Calculated properties

Compound; System; Theory; Remark; Reaction energy of ligand uptake [eV]
amorphous HfO2 with 6.7 F/nm²; reaction HfCl* + F* + SiCl4(g) → HfCl2* + SiFCl3(g) at a top Hf atom (originally bonded to 5 F and 1 O), 1.19 nm² cell; ωB97M-V//r2SCAN+rVV10; "not checked against measurements; a state may be metastable; one patch of a glass that a learned potential made; the surface is metastable, as it has a lower form"; -0.29
α-AlF3(01-12), 5c site; reaction Al* + F* + SiCl4(g) → AlCl* + SiFCl3(g) at a top Al atom (originally bonded to 5 F), 1.92 nm² cell; r2SCAN+rVV10; "not checked against measurements; a state may be metastable"; 0.45
(100) HfF4; reaction Hf* + F* + HI(g) → HfI* + HF(g) at a top Hf atom (originally bonded to 6 F), 1.52 nm² cell; rev-vdW-DF2//r2SCAN+rVV10; not checked against measurements; 0.42
pristine α-Al2O3(0001); reaction Al(Me2amd)2* + H(Me2amd)(g) → Al(Me2amd)3* + H* (on O) (Me2amd = N,N'-dimethylacetamidinate) at a top Al atom (originally bonded to 3 O), 1.37 nm² cell; RPBE//r2SCAN+rVV10; "not checked against measurements; a state may be metastable"; 2.00
(100) surface of β-ZrF4; reaction ZrH* + F* + H2(g) → ZrH2* + HF(g) at a top Zr atom (originally bonded to 6 F), 1.54 nm² cell; HSE06-D3(BJ)//r2SCAN+rVV10; not checked against measurements; 1.97
Rh(111) + adatom; reaction Rh(acac)* + Hacac(g) → Rh(acac)2* + 0.5 H2(g) at the added Rh atom (originally bonded to 3 Rh), 1.55 nm² cell; RPBE//r2SCAN+rVV10; "not checked against measurements; its electronic state is in doubt; r2SCAN+rVV10's magnetism here may be an artefact"; 0.53
amorphous SiO2 with 1.4 free OH per nm²; reaction Si* + CF3COOH(g) → Si(CF3COO)* + H* (on O) at a top Si atom (originally bonded to 4 O), 1.45 nm² cell; RPBE//r2SCAN+rVV10; "not checked against measurements; one patch of a glass that a learned potential made; the site is in a strained three-membered ring; the surface is metastable, as it has a lower form"; -0.46
GaF3(01-12) slab at its fivefold-coordinated site; reaction GaI* + F* + SiI4(g) → GaI2* + SiFI3(g) at a top Ga atom (originally bonded to 5 F), 2.01 nm² cell; RPBE//r2SCAN+rVV10; "not checked against measurements; a state may be metastable"; 0.08
bare MgO(100); reaction Mg* + iPrOH(g) → Mg(OiPr)* + H* (on O) at a top Mg atom (originally bonded to 5 O), 1.41 nm² cell; RPBE//r2SCAN+rVV10; "not checked against measurements; a state may be metastable"; 0.94
bare beta-Ga2O3(010); reaction Ga* + Hacnac(g) → Ga(acnac)* + H* (on O) (acnac = 4-iminopent-2-en-2-olate) at a top Ga atom (originally bonded to 3 O), 1.37 nm² cell; ωB97M-V//r2SCAN+rVV10; "not checked against measurements; the surface is metastable, as it has a lower form"; -3.31
bare wz-ZnO(10-10); reaction Zn(Me2amd)* + H(Me2amd)(g) → Zn(Me2amd)2* + H* (on O) (Me2amd = N,N'-dimethylacetamidinate) at a top Zn atom (originally bonded to 3 O), 1.34 nm² cell; rev-vdW-DF2//r2SCAN+rVV10; "not checked against measurements; a state may be metastable; crowded by its periodic images"; -1.45
(10-14) MgCl2; reaction Mg(N2H4)* + N2H4(g) → Mg(N2H4)2* at a top Mg atom (originally bonded to 5 Cl), 1.56 nm² cell; RPBE//r2SCAN+rVV10; not checked against measurements; -0.75